Calculated properties

At the level of a mean-field microkinetic model on rev-vdW-DF2 (worse than guessing on published processes), thermal Ru ALD (precursor: Ru(cymene)(chd), reactant: H2O, substrate: Ru(0001)) (doses: 10 Pa for 2 s then 100 Pa for 10 s, with 5 s purges, chd: 1,3-cyclohexadiene, cymene: p-cymene) (remark: this model missed its lab check; the model has no sink for the precursor's carbon, so any that stays limits growth; self-limited growth, with solid C favoured) shows a net Ru atom uptake per ALD cycle at 300 °C of 1.1 atoms/nm².